## Al_Ga defect near the interface between amorphous Al2O3 and the amorphous InGaZnO4 beneath it, 0.4 Å into the amorphous InGaZnO4 from interface 1, at a site bonded to 4 O
TASK results
remark: one site in one model; shallow levels aren't counted
q for E_VBM ≤ E_F ≤ E_CBM in a-InGaZnO4: 0.00 e

## C_O defect near the interface between amorphous HfO2 and the amorphous InGaZnO4 beneath it, 3.7 Å into the amorphous InGaZnO4 from interface 2
r²SCAN results
remark: one site in one model; shallow levels aren't counted; includes a wider rearrangement of the stack
q for E_VBM ≤ E_F ≤ E_CBM in a-InGaZnO4: 6 e